{"formula": "amorphous HfO2 with 6.7 OH per nm², carrying the product of Mo(CO)6 → Mo(CO)5* + CO", "case": "reaction Mo(CO)5* + H2 → Mo(CO)4(H2)* + CO, 1.19 nm² cell, gas at 10 Pa", "xc": "transition-state theory on r²SCAN+rVV10", "remark": "not checked against measurements; one patch of a glass that a learned potential made", "Arrhenius activation energy of desorption of the gaseous product (250 °C) [eV]": 0.29, "log10 of the prefactor of desorption of the gaseous product in s⁻¹ (250 °C)": 14.4, "log10 of the rate constant of desorption of the gaseous product in s⁻¹ (250 °C)": 11.7}
{"formula": "amorphous WO3 with 4.1 OH per nm² (a model of tungsten's native oxide), carrying the product of O-H* + Ru(EtCp)(dmpd) → O-Ru(EtCp)* + Hdmpd", "case": "reaction Ru(EtCp)* + H2 → RuH* + EtCpH, 1.46 nm² surface unit cell, gas-phase pressure of 10 Pa", "xc": "transition-state theory on r²SCAN+rVV10", "remark": "not checked against measurements; a structure isn't fully relaxed; one patch of a glass that a learned potential made; the precursor's own reaction is doubtful; with estimated vibrations", "Arrhenius activation energy of desorption of the gaseous product (250 °C) [eV]": 3.51, "log10 of the prefactor of desorption of the gaseous product in s⁻¹ (250 °C)": 19.0, "log10 of the rate constant of desorption of the gaseous product in s⁻¹ (250 °C)": -14.8}